According to transition-state theory on rev-vdW-DF2//r²SCAN+rVV10, the reaction O-H* + Hf(NMe2)4 → O-Hf(NMe2)3* + HNMe2 (Hf(NMe2)4 = tetrakis(dimethylamido)hafnium) at a full inhibitor layer of 1,3-dimethylimidazol-2-ylidene (bound by IMe + H* → C5H9N2*; 0.7 per nm²) on a-SiO$_2$ with an OH site density of 4.1 sites/nm² (1.45 nm² cell, gas at 10 Pa) (remark: not checked against measurements; from a constrained structure, not a true saddle; one patch of a glass that a learned potential made; the slab has a lower form; with estimated vibrations) has an E$_a$(from adsorbed state, 250 °C) in the Arrhenius rate law of 0.57 eV, a log10 k$_{fwd}$ (k$_{fwd}$ in s⁻¹, adsorbed reactant) at 250 °C of 7.6, a lg(k$_{rev}$/s⁻¹), T = 250 °C of 0.2 and a log10 of the probability of reaction per gas-surface collision at 250 °C of -4.8.

According to transition-state theory on rev-vdW-DF2//r²SCAN+rVV10, the reaction O-H* + HfCp(NMe2)3 → O-Hf(C5H5)(NMe2)2* + HNMe2 (HfCp(NMe2)3 = (cyclopentadienyl)tris(dimethylamido)hafnium) at a full inhibitor layer of methanethiol (bound by MeSH + OH* → CH3S* + H2O; 3.3 per nm²), less one molecule per cell, on a-HfO$_2$ with an OH site density of 6.7 sites/nm² (1.19 nm² cell, gas at 10 Pa) (remark: not checked against measurements; one patch of a glass that a learned potential made; with estimated vibrations) has an E$_a$(from adsorbed state, 250 °C) in the Arrhenius rate law of 0.48 eV, a log10 k$_{fwd}$ (k$_{fwd}$ in s⁻¹, adsorbed reactant) at 250 °C of 5.8 and a log10 of the probability of reaction per gas-surface collision at 250 °C of -4.4.

At the transition-state theory on optB88-vdW//r²SCAN+rVV10 level, the reaction C5H7O2* + H2O → Hacac + OH* at a full inhibitor layer of acetylacetone (enol) (bound by Hacac + OH* → C5H7O2* + H2O; 3.0 per nm²) on m-ZrO$_2$($\bar{1}$11) hydroxylated with 4.5 bridging OH nm⁻² (1.33 nm² cell, gas at 10 Pa) (remark: r2SCAN+rVV10 missed its lab check on layers' densities and losses; an upper limit) shows an E$_a$(from adsorbed state, 250 °C) in the Arrhenius rate law of 1.43 eV, a log10 k$_{fwd}$ (k$_{fwd}$ in s⁻¹, adsorbed reactant) at 250 °C of -1.3 and a log10 of the probability of reaction per gas-surface collision at 250 °C of -11.6.

According to transition-state theory on optB88-vdW//r²SCAN+rVV10, the reaction [C4H9S]* + MoCp2H2 → H* + [C4H9S]MoH(C5H5)2* (MoCp2H2 = bis(cyclopentadienyl)dihydridomolybdenum) at a full inhibitor layer of butanethiol (bound by BuSH → C4H9S* + ½ H2; 5.9 per nm²), less one molecule per cell, on bare Mo(110) (1.54 nm² cell, gas at 10 Pa) (remark: not checked against measurements; from a constrained structure, not a true saddle; the top may be a constrained point on the way into the layer; with estimated vibrations) has an E$_a$(from adsorbed state, 250 °C) in the Arrhenius rate law of 0.98 eV, a log10 k$_{fwd}$ (k$_{fwd}$ in s⁻¹, adsorbed reactant) at 250 °C of 2.6, a lg(k$_{rev}$/s⁻¹), T = 250 °C of 6.4 and a log10 of the gross forward rate per site in s⁻¹ at 250 °C, not corrected for the reverse reaction of -4.4.

At the transition-state theory on rev-vdW-DF2//r²SCAN+rVV10 level, the reaction N-H* + Hf(NMe2)4 → N-Hf(NMe2)3* + HNMe2 (Hf(NMe2)4 = tetrakis(dimethylamido)hafnium) at a full inhibitor layer of butylamine (bound by BuNH2 → C4H11N*; 1.7 per nm²) on amorphous Si3N4 with 4.3 NH2 and 4.3 NH per nm² (1.16 nm² cell, gas at 10 Pa) (remark: not checked against measurements; its edge-sharing tetrahedra may be unusually reactive; one patch of a glass that a learned potential made; the reference layer relaxed to a lower form; the slab has a lower form; with estimated vibrations) shows an E$_a$(from adsorbed state, 250 °C) in the Arrhenius rate law of 0.42 eV, a log10 k$_{fwd}$ (k$_{fwd}$ in s⁻¹, adsorbed reactant) at 250 °C of 9.1, a lg(k$_{rev}$/s⁻¹), T = 250 °C of 7.3 and a log10 of the probability of reaction per gas-surface collision at 250 °C of -6.7.

At the transition-state theory on rev-vdW-DF2//r²SCAN+rVV10 level, the reaction O-H* + MoO2Cl2 → O-MoO2Cl* + HCl at a full inhibitor layer of butanoic acid (bound by nPrCOOH + OH* → C4H7O2* + H2O; 4.5 per nm²) on a-Al$_2$O$_3$ with an OH site density of 7.2 sites/nm² (1.11 nm² cell, gas at 10 Pa) (remark: not checked against measurements; from a constrained structure, not a true saddle; one patch of a glass that a learned potential made; the constraint may raise the top; the slab has a lower form; the true top may be higher; with estimated vibrations) shows an E$_a$(from adsorbed state, 400 °C) in the Arrhenius rate law of 2.53 eV, a log10 k$_{fwd}$ (k$_{fwd}$ in s⁻¹, adsorbed reactant) at 400 °C of -6.6 and a log10 of the probability of reaction per gas-surface collision at 400 °C of -21.1.

At the transition-state theory on rev-vdW-DF2//r²SCAN+rVV10 level, the reaction [C6H6N]* + MoCl5 → Cl* + [C6H6N]MoCl4 at a full inhibitor layer of aniline (bound by aniline + OH* → C6H6N* + H2O; 2.7 per nm²) on amorphous TiO2 with 4.1 OH per nm² (1.46 nm² cell, gas at 10 Pa) (remark: not checked against measurements; from a constrained structure, not a true saddle; its electronic state is in doubt; one patch of a glass that a learned potential made; the products lie above the transition state; with estimated vibrations) shows an E$_a$(from adsorbed state, 400 °C) in the Arrhenius rate law of 0.06 eV and a log10 k$_{fwd}$ (k$_{fwd}$ in s⁻¹, adsorbed reactant) at 400 °C of 12.7.

At the transition-state theory on optB88-vdW//r²SCAN+rVV10 level, the reaction Cu(hfac)2 → Cu(hfac)* + hfac* (Cu(hfac)2 = bis(hexafluoroacetylacetonato)copper) on bare Cu(111) (1.48 nm² cell, gas at 10 Pa) (remark: r2SCAN+rVV10 missed its lab check on sticking probabilities; a lower, reacted state exists; the adsorbed molecule has a nearly broken bond) shows an E$_a$(from adsorbed state, 250 °C) in the Arrhenius rate law of 0.05 eV, a log10 k$_{fwd}$ (k$_{fwd}$ in s⁻¹, adsorbed reactant) at 250 °C of 11.3 and a log10 of the gross forward rate per site in s⁻¹ at 250 °C, not corrected for the reverse reaction of 4.0.

According to transition-state theory on r²SCAN+rVV10, the reaction N-H* + MoOF4 → N-MoOF3* + HF on AlN(0001), with NH2 on three in four of the top Al atoms and NH3 on the rest (1.00 nm² cell, gas at 10 Pa) (remark: this method missed its lab check on sticking probabilities; an unconfirmed saddle; includes a surface proton's move; other bonds change too; the polar slab has an unscreened field; the saddle may be that of another motion; with estimated vibrations) has an E$_a$(from adsorbed state, 250 °C) in the Arrhenius rate law of 0.79 eV, a log10(A / s⁻¹) for the reaction from the adsorbed state at 250 °C of 14.6 and a log10 k$_{fwd}$ (k$_{fwd}$ in s⁻¹, adsorbed reactant) at 250 °C of 7.0.

According to transition-state theory on rev-vdW-DF2//r²SCAN+rVV10, the reaction [C2H3O2]* + HfCpCl3 → Cl* + [C2H3O2]Hf(C5H5)Cl2* (HfCpCl3 = trichloro(cyclopentadienyl)hafnium) at a full inhibitor layer of acetic acid (bound by AcOH → C2H3O2* + ½ H2; 7.6 per nm²) on bare Ru(0001) (1.57 nm² cell, gas at 10 Pa) (remark: not checked against measurements; a higher saddle may lie on the way; with estimated vibrations) has an E$_a$(from adsorbed state, 250 °C) in the Arrhenius rate law of 2.52 eV, a log10 k$_{fwd}$ (k$_{fwd}$ in s⁻¹, adsorbed reactant) at 250 °C of -12.5 and a log10 of the probability of reaction per gas-surface collision at 250 °C of -27.8.

At the transition-state theory on rev-vdW-DF2//r²SCAN+rVV10 level, the reaction MoCl5 → MoCl4* + Cl* at a full inhibitor layer of butanethiol (bound by BuSH → C4H9* + S* + ½ H2; 2.7 per nm²), less one molecule per cell, on clean W(110) surface (1.48 nm² cell, gas at 10 Pa) (remark: not checked against measurements; an unconfirmed saddle; with estimated vibrations) shows an E$_a$(from adsorbed state, 400 °C) in the Arrhenius rate law of 0.66 eV, a log10 k$_{fwd}$ (k$_{fwd}$ in s⁻¹, adsorbed reactant) at 400 °C of 8.3, a lg(k$_{rev}$/s⁻¹), T = 400 °C of 7.0 and a log10 of the gross forward rate per site in s⁻¹ at 400 °C, not corrected for the reverse reaction of 4.1.

At the transition-state theory on HSE06-D3(BJ)//r²SCAN+rVV10 level, the reaction O-H* + Ru(tmm)(CO)3 → O-Ru(CO)3(tmm·H)* (Ru(tmm)(CO)3 = tricarbonyl(trimethylenemethane)ruthenium) at a full inhibitor layer of (dimethylamino)trimethylsilane (bound by SiMe3(NMe2) + H* → SiC3H9* + C2H7N; 2.7 per nm²), less one molecule per cell, on Mo native oxide, modeled as a-MoO$_3$ with 4.1 OH/nm² (1.46 nm² cell, gas at 10 Pa) (remark: not checked against measurements; a structure isn't fully relaxed; from a constrained structure, not a true saddle; one patch of a glass that a learned potential made; with estimated vibrations) shows an E$_a$(from adsorbed state, 250 °C) in the Arrhenius rate law of 0.74 eV, a log10 k$_{fwd}$ (k$_{fwd}$ in s⁻¹, adsorbed reactant) at 250 °C of 6.0 and a log10 of the gross forward rate per site in s⁻¹ at 250 °C, not corrected for the reverse reaction of -0.8.

According to transition-state theory on rev-vdW-DF2//r²SCAN+rVV10, the reaction CoCp(CO)2 → Co(CO)2* + C5H5* (CoCp(CO)2 = dicarbonyl(cyclopentadienyl)cobalt) on bare TiN(100) (1.16 nm² cell, gas at 10 Pa) (remark: this method missed its lab check on sticking probabilities; a higher saddle may lie on the way; a lower path may exist; the adsorbed molecule has a nearly broken bond; the saddle may be that of another motion) has an E$_a$(from adsorbed state, 250 °C) in the Arrhenius rate law of 1.23 eV, a log10 k$_{fwd}$ (k$_{fwd}$ in s⁻¹, adsorbed reactant) at 250 °C of 0.7 and a log10 of the gross forward rate per site in s⁻¹ at 250 °C, not corrected for the reverse reaction of 0.7.

At the transition-state theory on r²SCAN+rVV10 level, the reaction PH2(tBu) → PH(tBu)* + H* (opening one of the surface's Si-Si bonds; PH2(tBu) = (tert-butyl)phosphine) on Si(100)-(2×1), with one H on each dimer atom (1.18 nm² cell, gas at 10 Pa) (remark: this method missed its lab check on sticking probabilities) shows an E$_a$(from adsorbed state, 250 °C) in the Arrhenius rate law of 1.10 eV, a log10(A / s⁻¹) for the reaction from the adsorbed state at 250 °C of 12.1, a log10 k$_{fwd}$ (k$_{fwd}$ in s⁻¹, adsorbed reactant) at 250 °C of 1.6, a lg(k$_{rev}$/s⁻¹), T = 250 °C of 0.6 and a log10 of the gross forward rate per site in s⁻¹ at 250 °C, not corrected for the reverse reaction of -8.2.

According to transition-state theory on HSE06-D3(BJ)//r²SCAN+rVV10, the reaction O-H* + Hf(NMe2)4 → O-Hf(NMe2)3* + HNMe2 (Hf(NMe2)4 = tetrakis(dimethylamido)hafnium) at a full inhibitor layer of aniline (bound by aniline + OH* → C6H6N* + H2O; 4.2 per nm²), less one molecule per cell, on Cu$_2$O(100) with bridging OH at an areal density of 5.6/nm², standing in for copper's native oxide (1.43 nm² cell, gas at 10 Pa) (remark: not checked against measurements; with estimated vibrations) has an E$_a$(from adsorbed state, 250 °C) in the Arrhenius rate law of 1.68 eV, a log10 k$_{fwd}$ (k$_{fwd}$ in s⁻¹, adsorbed reactant) at 250 °C of -7.4, a lg(k$_{rev}$/s⁻¹), T = 250 °C of 8.0 and a log10 of the probability of reaction per gas-surface collision at 250 °C of -17.9.

At the transition-state theory on optB88-vdW//r²SCAN+rVV10 level, the reaction O-H* + MoO2Cl2 → O-MoO2Cl* + HCl at a full inhibitor layer of acetic acid (bound by AcOH + OH* → C2H3O2* + H2O; 5.7 per nm²), less one molecule per cell, on wurtzite CoO(0001) with 5.7 bridging OH per nm² (a model of cobalt's native oxide) (1.40 nm² cell, gas at 10 Pa) (remark: not checked against measurements; a higher saddle may lie on the way; this method nearly closes the oxide's gap; with estimated vibrations) shows an E$_a$(from adsorbed state, 400 °C) in the Arrhenius rate law of 0.77 eV, a log10 k$_{fwd}$ (k$_{fwd}$ in s⁻¹, adsorbed reactant) at 400 °C of 7.4, a lg(k$_{rev}$/s⁻¹), T = 400 °C of 10.0 and a log10 of the probability of reaction per gas-surface collision at 400 °C of 0.0.

According to transition-state theory on optB88-vdW//r²SCAN+rVV10, the reaction Ru(tmm)(CO)3 → C7H5O3Ru* + H* (by C-H scission; Ru(tmm)(CO)3 = tricarbonyl(trimethylenemethane)ruthenium) at a full inhibitor layer of acetic acid (bound by AcOH → C2H3O2* + ½ H2; 6.8 per nm²), less one molecule per cell, on clean Co(0001) surface (1.47 nm² cell, gas at 10 Pa) (remark: not checked against measurements; an unconfirmed saddle; the inhibitors move aside, over an unknown barrier; the top may be a constrained point on the way into the layer; with estimated vibrations) has an E$_a$(from adsorbed state, 250 °C) in the Arrhenius rate law of 1.58 eV, a log10 k$_{fwd}$ (k$_{fwd}$ in s⁻¹, adsorbed reactant) at 250 °C of -3.0, a lg(k$_{rev}$/s⁻¹), T = 250 °C of 10.7 and a log10 of the probability of reaction per gas-surface collision at 250 °C of -13.4.